Simulation summary

Calculations on one Cl2 molecule in amorphous SiO2 of ordinary density, built by bond switching (at one cell's lowest site, centred 3.42 Å from the nearest atom of the undisturbed glass, closest contact Cl to O 3.04 Å) with r²SCAN on r²SCAN+rVV10 geometries (remark: not checked against measurements; the glass is a bond-switching model) yield a solution energy (relative to the free gas, negative if bound) of -0.24 eV. Calculations on Be/Ge co-substituted wurtzite GaN with cation-site fractions of 16.7% Be and 16.7% Ge (stress-free, one quasi-random Ga32Be8Ge8N48 cell) with DFT-r2SCAN (remark: the same calculation in r2SCAN+rVV10 missed its lab check) yield an optical dielectric constant normal to the c-axis of 5.30 and an ion-clamped dielectric constant parallel to c of 5.48. With HSE06 on r²SCAN geometries, we obtain for an O atom (bonded to 3 Ga; 2.67 Å from the defect) at an O vacancy with one H 3.0 Å away (charge -1; as H on metal; the missing O was bonded to 2 Ga and 2 Zn; the metals nearest to the vacant site are Ga at 1.1 Å, Ga at 1.7 Å, Zn at 2.5 Å, Ga at 3.2 Å and Zn at 3.4 Å) in amorphous ternary oxide containing gallium and zinc in a mole ratio of 2 to 1 (remark: such values missed their lab check; a learned potential made the glass; metals trap two of the electrons; includes a lasting rearrangement of the glass) a C_Q(¹⁷O) of 6.35 MHz. Calculations on an ordered monolayer of the thiol C18H38S (R-SH → RS* + ½ H2, R = octadecyl) on clean ZrN(100) surface (3.82 molecules per nm², 2 per cell) with rev-vdW-DF2 (remark: this kind of calculation missed its lab check; such changes were mostly too negative) yield a work function change upon coating of 0.93 eV. Calculations on substitutional Sb on the Ga site in zincblende GaP (charge +2, atom: Ga with 4 P at 2.35 to 2.41 Å, 3.9 Å from the defect) with r²SCAN ΔSCF (remark: such values missed their lab check, which had only other elements; one k-point can split like atoms by about 0.3 eV) yield a Ga 2p binding energy shift with respect to the pristine bulk of 0.64 eV, an initial-state contribution to the Ga 2p core-level shift relative to the perfect crystal of 0.66 eV and a final-state relaxation contribution to the Ga 2p BE shift from the perfect-lattice value of -0.02 eV. Calculations on the elementary step Si₃H₈(ads) + Cl(ads) → SiH₃SiH₂SiH₂(ads) + HCl(ads) on tetragonal MoSi₂(112) (Si termination) precovered with 8.1 Cl nm⁻² (1.24 nm² cell) with harmonic transition-state theory on RPBE//rev-vdW-DF2 (remark: the surface itself rearranges; the layer has a lower arrangement that the search missed; the barrier may be too high, as the path starts above the reactants' lowest state; the layer rearranges into a higher form than its reference, and a lower one may exist; may include a further rebuilding of the surface) yield a log₁₀(k1/s⁻¹), forward step, per site with θ = 1 for each adsorbed reactant, T = 200 °C of -14.7, a log₁₀(k1/s⁻¹), forward step, per site with θ = 1 for each adsorbed reactant, T = 300 °C of -9.9 and a log₁₀(k1/s⁻¹), forward step, per site with θ = 1 for each adsorbed reactant, T = 400 °C of -6.6. With r²SCAN+rVV10, we obtain for the etch step (*Ge)GeF3 + F(g) → *Ge• + GeF4(g) (F• breaking the last Ge-Ge back bond) on Ge(111), with one H on each top Ge atom (1.25 nm² cell) (remark: its electronic state is in doubt) a zero-point contribution to the reaction energy with reactants and products both at infinite separation of 0.05 eV. With optB88-vdW//rev-vdW-DF2, we obtain for scission of surface-bound RhH(CO)₄ into surface-bound RhH(CO)₃ and CO on Rh(111) predosed with H to 9.9 atoms/nm² (1.01 nm² cell) (remark: the same calculation in rev-vdW-DF2 missed its lab check on clean surfaces' barriers; the clean surface was searched harder than the layer) a TS energy shift, covered minus clean surface, gas-referenced of -0.01 eV. With DFT-HSE06, we obtain for Ba on Hf's site next to interstitial H in monoclinic HfO2 (P21/c) (charge 0, spin 1/2, about C1 symmetry, nucleus: Hf with 7 O at 2.00 to 2.77 Å, 2.77 Å from the atom with the most spin) (remark: this charge is never the stable one; the isotropic part lacks core polarization) an A_iso(¹⁷⁷Hf) of -14.8 MHz and a ¹⁷⁷Hf dipolar HFC A_dip (A∥ = A_iso + 2A_dip) of 0.33 MHz. Calculations on an O atom (bonded to 4 In; 2.93 Å from the defect) at interstitial H (charge -1; as H on metal; nearest metals In at 1.8 Å, In at 1.9 Å, In at 2.9 Å, In at 3.0 Å and Ga at 3.7 Å) in amorphous ternary oxide containing indium and gallium in a mole ratio of 2 to 1 with LAK on r²SCAN geometries (remark: such values missed their lab check; a learned potential made the glass; usually not the lowest form at this charge; the sign means little, as η is near 1) yield a C_Q(¹⁷O) of -1.51 MHz. With harmonic transition-state theory on RPBE//rev-vdW-DF2, we obtain for dissociation of adsorbed cyclo[C(CH₃)(O)CHCHCHCH] into adsorbed MeCp and adsorbed O on Pt(111) a log10 of the rate constant of the forward reaction in s⁻¹ at 200 °C of 1.4, a log10 of the rate constant of the forward reaction in s⁻¹ at 300 °C of 3.5, a log10 of the rate constant of the forward reaction in s⁻¹ at 400 °C of 5.0 and a base-10 logarithm of the per-site reverse rate constant in s⁻¹ at 300 °C and unit coverages of 3.2. Calculations on a pair made of substitutional B on the Si site and substitutional vanadium on the Si site in 4H-SiC (4H polytype, charge -1, spin 1/2, on the hexagonal site of Si and the quasi-cubic site of Si, about C1 symmetry) with DFT-HSE06 yield a summed spin population Σρ(B) of 0.01 electrons, a summed spin population Σρ(C) of -0.09 electrons, a summed spin population Σρ(Si) of 0.05 electrons and a summed spin population Σρ(V) of 1.02 electrons. With binary-encounter-Bethe (BEB) theory on G0W0 levels//ωB97X-D3(BJ), we obtain for gaseous C6F12O (name: perfluoro(2-methyl-3-pentanone)) (remark: not checked against measurements) an electron collisional ionisation rate coefficient in a Maxwellian plasma with kT_e = 2 eV of 4.9e-17 m³/s, an electron collisional ionisation rate coefficient in a Maxwellian plasma with kT_e = 3 eV of 8.1e-16 m³/s, an electron collisional ionisation rate coefficient in a Maxwellian plasma with kT_e = 5 eV of 9.8e-15 m³/s and an electron collisional ionisation rate coefficient in a Maxwellian plasma with kT_e = 10 eV of 8.5e-14 m³/s. With HSE06-D3(BJ)//r²SCAN+rVV10, we obtain for the reaction Ba* + 2 F* + 2 Al(CH3)3(g) → Ba vacancy + Ba(CH3)2(g) + 2 AlF(CH3)2(g) at a top Ba atom (originally bonded to 7 F) on (111)-oriented BaF₂ surface (1.48 nm² cell) (remark: r2SCAN+rVV10 missed its lab check on which materials etch) an overall reaction energy, normalized per atom removed of 7.37 eV. With DFT-PBEsol, we obtain for Fe at an interstitial site in AlSb (F4̄3m) (charge +1, 3 unpaired electrons) a d_Fe–Al (3 nearest Al) of 2.69 angstrom, a Fe–Al distance (4th nearest Al atom) of 2.76 angstrom, a d_Fe–Sb (3 nearest Sb) of 2.99 angstrom and an interatomic distance r between Fe and its 4th–6th closest Sb atoms of 3.14 angstrom. With RPBE on r²SCAN geometries, we obtain for one impact of a neutral 25 eV C atom on clean β-Si₃N₄ (0001) surface after reconstruction (incident along the normal, on a line that passes 1.78 Å from N 0.8 Å below the top and 0.46 Å from Si 1.9 Å below the top, slab at 0 K) (remark: not checked against measurements; one trajectory, not a mean) a residual energy change of the relaxed slab with the C and everything it emitted, at rest, versus the pristine slab and the isolated projectile of -5.74 eV. Calculations on a polar Pca2_1 HfO₂(001) slab between the (110) faces of two tungsten electrodes shorted together (8 cation planes thick, bcc W strained to fit the film, abrupt single-domain model, polarization counted from cubic fluorite, with 1/2 N added for each outermost cation at its top interface, polarized toward the top interface, planes counted from the interface that the polarization points away from) with r²SCAN+rVV10 (remark: not checked against measurements) yield a N(EF) in cation plane 7 of 0.0046 per eV per cation and a N(EF) in cation plane 8 of 0.10 per eV per cation. Calculations on a 6-atom Re cluster on the bare MgO(100) surface (unreacted with the surface) with r²SCAN+rVV10 (remark: this method missed its lab check) yield a ΔE(upright or heaped − flat-lying) of -2.92 eV. With DFT-HSE06, we obtain for substitutional Ni on the Hf site in zircon-type HfSiO₄ (charge -2, spin 1, about C2v symmetry, nucleus: O with 1 Si at 1.61 Å, 1 Ni at 2.07 Å and 1 Hf at 2.18 Å, 2.07 Å from the atom with the most spin, mean of 2 alike) a ¹⁷O HFC principal value Aii (lowest in magnitude) of -20.2 MHz, a ¹⁷O principal hyperfine coupling constant (middle by magnitude) of -20.2 MHz, a ¹⁷O A-tensor eigenvalue of largest magnitude of -29.9 MHz and a core contribution to the ¹⁷O Fermi contact term of 1.57 MHz. Calculations on substitutional Fe on the Zr site in ZrB₂ (P6/mmm) with PBEsol on r²SCAN geometries (remark: not checked against measurements; may not be converged with the cell's size) yield a defect formation energy of dissolved Fe, chemical potentials fixed by bulk Fe and bulk Zr of 4.22 eV. With r²SCAN+rVV10, we obtain for the antipolar Pbca phase of ZrO₂ with Ba and W substituted on 3.12% and 3.12% of the cation sites, respectively (stress-free, one quasi-random Zr30BaWO64 cell) (remark: not checked against measurements) a pseudocubic short-axis length of 5.052 angstrom, a middle pseudocubic lattice parameter of 5.103 angstrom and a longest cell edge in the pseudocubic setting of 5.274 angstrom. With rev-vdW-DF2, we obtain for the band of the symmetric C-H stretch of CH3 bonded to C (the higher in wavenumber of 2 such; one mode per cell) at the reacting site after the step ZnEt2 → ZnEt* + Et* on pristine Ir(111) slab (1.0 nm² cell) (remark: the product may have lower forms) an average interatomic distance in the bonds that stretch of 1.105 angstrom. With rev-vdW-DF2 on r²SCAN+rVV10 geometries, we obtain for lone vanadium adatom on suspended monolayer 1H-MoSe₂ with one Mo vacancy and its entire first Se coordination shell of six atoms also vacant (remark: the same calculation in r2SCAN+rVV10 missed its lab check; the top is a crossing of two electronic states; includes a lasting relaxation of the sheet; the empty opening is metastable) a penetration transition-state energy vs. free atom of -6.00 eV and a transition-state energy of through-layer migration, adatom on the pristine layer as reference of -3.84 eV. Calculations on the reaction Cu(C2H4)* → Cu* + C2H4* on Al/Cu-terminated θ-CuAl2(101) with harmonic transition-state theory on optB88-vdW//rev-vdW-DF2 (remark: the same calculation in rev-vdW-DF2 missed its lab check on barriers) yield a log10 of the rate constant of the forward reaction in s⁻¹ at 200 °C of 7.2, a log10 of the rate constant of the forward reaction in s⁻¹ at 300 °C of 8.0, a log10 of the rate constant of the forward reaction in s⁻¹ at 400 °C of 8.5 and a base-10 logarithm of the per-site reverse rate constant in s⁻¹ at 300 °C and unit coverages of 8.5. Calculations on a Si dangling bond back-bonded to two C and one O near the SiO₂/3C-SiC(001) interface (0.8 Å into the 3C-SiC from interface 2) with DFT-HSE06 (remark: one site in one model) yield a net spin polarization N↑ − N↓ in charge state +1 of 0.00 μB, a shortest bond distance from the Si atom, to a neighbouring O, charge state +1 of 1.611 angstrom and a Q(Si) from IAO analysis, charge state +1 of 1.42 e. With r²SCAN-D4//ωB97X-D3(BJ), we obtain for the product complex (PC) for the ligand exchange RhF₆(g) + Ga(CH₃)₃(g) → Rh(CH₃)F₅(g) + Ga(CH₃)₂F(g) (quartet) (remark: not checked against measurements) an enthalpy at 298 K with respect to the infinitely separated reactants of -407.1 kJ/mol. Calculations on substitutional Ni on the Zr site in monoclinic ZrO₂ (P2₁/c) (net spin 1 μB at charge +1 and 2 μB at charge 0) with DD-r²SCAN (remark: the same atoms are lower as another defect; the carrier changes its orbital on the way; the host also self-traps holes; such barriers missed their lab check, and real ones can be far lower) yield a Marcus barrier for hole capture in charge state 0 of 0.01 eV. With rev-vdW-DF2, we obtain for Si(CH₃)₃ on Al/Cu-terminated η2-CuAl(001) (axis setting b < c < a) a net Bader charge of the adsorbate of -0.53 e, a work-function difference between the surface with and without the adsorbate, one adsorbate per 1.23 nm² of 0.01 eV and a highest harmonic wavenumber of the adsorbate of 3006 cm-1. With r²SCAN+rVV10, we obtain for polar orthorhombic (Pca21) ZrO2 with Al on 6.25% of the cation sites and compensating vacancies on 1.56% of the O sites, with the dopants filling adjacent cation planes in turn, normal to the polar phase's c axis (stress-free, Zr30Al2O63 cell) a volume per cation of 33.66 Å3 and a mean polar shift of the anions from ideal fluorite positions of 0.250 angstrom. With LAK on r²SCAN geometries, we obtain for cubic diamond (Fd-3m) with 0.781% substitution of C by As (dopant density 1.4×10²¹ cm⁻³) (periodic array of neutral dopants, at the undoped r2SCAN lattice, no spin-orbit coupling) (remark: not checked against measurements) an impurity potential seen by electrons 0.00 eV from EC at a crystal momentum transfer of 0.88 Å⁻¹ (rms matrix element × V_cell) of 55 eV Å³. With LAK on r²SCAN geometries, we obtain for an O atom (bonded to 2 In and 2 Zn; 2.81 Å from the defect) at an O vacancy with one H 3.4 Å away (charge -1; as H on metal; the missing O was bonded to 3 In and 1 Ga; the metals nearest to the vacant site are Ga at 1.5 Å, Zn at 1.9 Å, Ga at 2.2 Å, Zn at 3.2 Å and Ga at 3.3 Å) in InGaZnO₄ in the amorphous phase (remark: such values missed their lab check; a learned potential made the glass; metals trap two of the electrons, and in HSE06 such forms are almost never as stable as charge +1) a C_Q(¹⁷O) of 3.65 MHz. With HSE06 on r²SCAN geometries, we obtain for an O atom (bonded to 1 In and 2 Zn; 3.78 Å from the defect) at interstitial H (charge +1; as a hydroxyl; nearest metals Zn at 2.3 Å, In at 2.6 Å, In at 2.7 Å, In at 2.7 Å and In at 2.8 Å) in amorphous ternary oxide containing indium and zinc in a mole ratio of 2 to 1 (remark: such values missed their lab check; a learned potential made the glass; the structure isn't a minimum in HSE06) a C_Q(¹⁷O) of 4.64 MHz.